Calculations on an O atom (bonded to 1 In, 1 Ga and 1 Zn; 3.84 Å from the defect) at an O vacancy holding one H (charge +1; as H on metal; the missing O was bonded to 2 In and 2 Zn; nearest metals In at 1.9 Å, In at 2.4 Å, Zn at 2.8 Å, Zn at 2.8 Å and Zn at 3.0 Å) in amorphous phase of InGaZnO₄ (270 K/ps quench) with r²SCAN (remark: not checked against measurements; a learned potential made the glass; without the cell's charged background, about 0.2 eV higher per unit of positive charge; with the core hole its sign may differ) yield an initial-state O 1s core-level shift (CLS) from the mean O binding energy in the defect-free film of 0.33 eV and an initial-state O 1s core-level binding energy shift relative to the same atom in the defect-free structure of 0.28 eV.